Simulation summary

Calculations on thermal ALD of CuAl on Al/Cu-terminated η2-CuAl(001) (axes b < c < a) from Cu(hfac)(vtms), then Al(C2H5)3 (doses: 10 Pa for 2 s then 100 Pa for 10 s, with 5 s purges, hfac: hexafluoroacetylacetonate, vtms: vinyltrimethylsilane, SiC5H12) with a mean-field microkinetic model on r2SCAN+rVV10//rev-vdW-DF2 (worse than guessing on published processes) (remark: this model missed its lab check; the precursor already loosens a ligand as it lands; the model has no sink for the precursor's carbon, so any that stays limits growth; saturation is unsure, as dense layers rebuild the surface; no growth of CuAl, with solid Al2O3 favoured; that may be false, as this functional puts deposition too far uphill; the co-reactant alone keeps depositing its own metal) yield a net number of Al atoms deposited per unit area per cycle at 200 °C of 0.00 atoms/nm², a net number of Cu atoms deposited per unit area per cycle at 200 °C of 0.00 atoms/nm², a net number of Al atoms deposited per unit area per cycle at 300 °C of 0.00 atoms/nm² and a net number of Cu atoms deposited per unit area per cycle at 300 °C of 0.00 atoms/nm².